{"compound": "orthorhombic RuTa2O7 (ruthenium tantalum oxide)", "space_group": "Pmmm, #47", "method": "r2SCAN+rVV10", "theoretical density [g/cm^3]": 7.60, "ΔE vs. competing phases [meV atom⁻¹]": 168, "cohesive energy [eV atom⁻¹]": 6.73}
{"compound": "trigonal TiNiAs2 (titanium nickel arsenide)", "space_group": "P-3m1, #164", "method": "r2SCAN+rVV10", "theoretical density [g/cm^3]": 6.91, "cohesive energy [eV atom⁻¹]": 4.68, "density of states at the Fermi level [per eV per atom]": 0.533}
{"compound": "orthorhombic Ni7B (nickel boride)", "space_group": "Pnma, #62", "method": "DFT-r2SCAN", "volume [A^3/atom]": 10}
{"compound": "Mo4B", "space_group": "P4/mmm", "method": "DFT-r2SCAN", "theoretical density [g/cm^3]": 9.22, "ΔE vs. competing phases [meV atom⁻¹]": 300, "cohesive energy [eV atom⁻¹]": 5.65, "density of states at the Fermi level [per eV per atom]": 0.87}
{"compound": "tetragonal Nb3Pd4C3 (niobium palladium carbide)", "space_group": "P4/nmm, #129", "method": "DFT-r2SCAN", "volume [A^3/atom]": 13}
{"compound": "triclinic Ca2Ag2SiO5", "space_group": "P-1, #2", "method": "DFT-r2SCAN", "net magnetization [Bohr magnetons per atom]": 0.0}
{"compound": "triclinic ZrO(C2O4) (zirconyl oxalate)", "space_group": "P-1, #2", "method": "r2SCAN+rVV10", "theoretical density [g/cm^3]": 3.26, "ΔE vs. competing phases [meV atom⁻¹]": 133, "cohesive energy [eV atom⁻¹]": 6.53}
{"compound": "tetragonal KSrGeNbO6", "space_group": "P4/nmm, #129", "method": "DFT-HSE06", "calculated lowest direct bandgap [eV]": 4.54}